First-principles data

SrNb2S6 (C2/m, no. 12)
functional: DFT-r2SCAN
remark: without LO-TO splitting
highest-frequency Γ mode without LO–TO splitting: 448 cm⁻¹

Sr2TeI2 (P-3m1, no. 164), -1% isotropic strain within the (0001) plane
functional: vdW-DF-cx
remark: without LO-TO splitting
highest-frequency Γ mode without LO–TO splitting: 159 cm⁻¹

barium nickel trioxide (P63mc, no. 186), +3% uniaxial strain parallel to [11-20]
functional: DFT-PBEsol
remark: without LO-TO splitting
highest-frequency Γ mode without LO–TO splitting: 638 cm⁻¹

TiAgZnAl (Pmmm, no. 47)
functional: PET-OMat-S (machine-learned potential)
remark: without LO-TO splitting
highest-frequency Γ mode without LO–TO splitting: 302 cm⁻¹

LiAlO2 (I-42d)
functional: DFT-HSE06
remark: without LO-TO splitting
highest-frequency Γ mode without LO–TO splitting: 773 cm⁻¹

AuAg3 (I4/mmm, no. 139), (001) biaxial strain, ε_∥ = -3%, ε_⊥ = 0
functional: DFT-HSE06
remark: without LO-TO splitting
highest-frequency Γ mode without LO–TO splitting: 177 cm⁻¹

ordered Cs0.4Li0.6H (C2/m, no. 12)
functional: DFT-r2SCAN
remark: without LO-TO splitting
highest-frequency Γ mode without LO–TO splitting: 1063 cm⁻¹

LiZrPtIn (F-43m)
functional: DFT-PBEsol
remark: without LO-TO splitting
highest-frequency Γ mode without LO–TO splitting: 373 cm⁻¹

Zr4CN3 (Pmmm, no. 47)
functional: DFT-HSE06
remark: without LO-TO splitting
highest-frequency Γ mode without LO–TO splitting: 592 cm⁻¹

VTiCN (R3m, no. 160), 7.5 GPa
functional: DFT-r2SCAN
remark: without LO-TO splitting
highest-frequency Γ mode without LO–TO splitting: 738 cm⁻¹

V8Pd (I4/mmm), at 4.5 GPa
functional: DFT-PBEsol
remark: without LO-TO splitting
highest-frequency Γ mode without LO–TO splitting: 342 cm⁻¹

Ta2Ni3Rh (R-3m, no. 166)
functional: SevenNet-l3i5 (machine-learned potential)
remark: without LO-TO splitting
highest-frequency Γ mode without LO–TO splitting: 372 cm⁻¹

Sr2Sc2O5 (P4/mmm, no. 123)
functional: DFT-HSE06
remark: without LO-TO splitting
highest-frequency Γ mode without LO–TO splitting: 779 cm⁻¹

KCuH2 (C2/m)
functional: DFT-r2SCAN
remark: without LO-TO splitting
highest-frequency Γ mode without LO–TO splitting: 1390 cm⁻¹

LaFClI (R3m, no. 160)
functional: r²SCAN+D3(BJ)
remark: without LO-TO splitting
highest-frequency Γ mode without LO–TO splitting: 304 cm⁻¹

Mo2SnC (P-6m2, no. 187)
functional: PET-OMAD-S (machine-learned potential)
remark: without LO-TO splitting
highest-frequency Γ mode without LO–TO splitting: 629 cm⁻¹